r²SCAN+rVV10 predicts that SrCaAuAs [F-43m] has a specific isochoric heat capacity cv at T = 298 K of 0.243 J/(g K). PBEsol on HSE06 bands+SOC predicts that free carriers (electrons) in molybdenite (MoS₂) [P6₃/mmc] (remark: The mobility isn't shown to be converged with the carriers' mesh of wavevectors) has an a-axis drift mobility (300 K) of 200 cm2/V·s and a carrier drift mobility in the c direction at 300 K of 14 cm2/V·s. HSE06+SOC gives p-type transport in Cs₂SiF₆ [Fm-3m] (remark: The holes are so heavy that they may hop rather than move in bands, which the calculation assumes) a Seebeck coefficient at 600 K and a carrier concentration of 1e+18 cm⁻³ of 897 uV/K, a Seebeck coefficient at 600 K and a carrier concentration of 1e+19 cm⁻³ of 701 uV/K, a Seebeck coefficient at 600 K and a carrier concentration of 1e+20 cm⁻³ of 503 uV/K and a Seebeck coefficient at 600 K and a carrier concentration of 1e+21 cm⁻³ of 303 uV/K. DFT-r2SCAN predicts that CaRh₂B₂ [Fddd] (at 600 K) has a frequency below which phonons contribute 50% of κL of 79 cm-1 and a frequency below which phonons contribute 90% of κL of 188 cm-1.